Calculated properties

We ran PET-OMAD-S (machine-learned potential) on MgAlGaGeN$_4$ (Ima2, no. 46) and found that its ΔH$_{mix}$ relative to MgGa$_2$GeN$_4$ (Amm2) and MgAl$_2$GeN$_4$ (Amm2) is -0.531 meV/atom.